{"formula": "tetragonal Ruddlesden–Popper Ca3Mn2O7", "xc": "r2SCAN+rVV10", "remark": "not the ground state; doubtful: it includes the strain energy of another functional's geometry", "E_form [eV atom⁻¹]": -2.78}
{"formula": "Cu2CoI4", "sg": "Fmm2, No. 42", "xc": "GGA-PBEsol", "E_form [eV atom⁻¹]": -0.25}
{"formula": "TaW6Nb", "sg": "P4/mmm, No. 123", "xc": "DFT-LDA", "remark": "doubtful: it includes the strain energy of another functional's geometry", "E_form [eV atom⁻¹]": -0.07}
{"formula": "Fe3PtPdNi7", "sg": "Fmmm, No. 69", "case": "Fmmm order with 80% unlike pairs", "xc": "PET-OMat-S (machine-learned potential)", "E_form [eV atom⁻¹]": -0.10}
{"formula": "C18H19I2FeN6O3S2", "sg": "Cc, No. 9", "xc": "r2SCAN+rVV10", "remark": "doubtful: the run may have ended in a false, metastable or unconverged electronic or spin state", "E_form [eV atom⁻¹]": -0.17}
{"formula": "Li3MgRu4Zn4", "sg": "Cm, No. 8", "xc": "vdW-DF3-opt1", "E_form [eV atom⁻¹]": 0.04}
{"formula": "Fe5Si", "sg": "P4/mmm", "xc": "r2SCAN+rVV10", "E_form [eV atom⁻¹]": -0.11}
{"formula": "SrMgPd2Si2", "sg": "P-3m1, No. 164", "xc": "HSE06 hybrid DFT", "remark": "doubtful: it includes the strain energy of another functional's geometry", "E_form [eV atom⁻¹]": -0.74}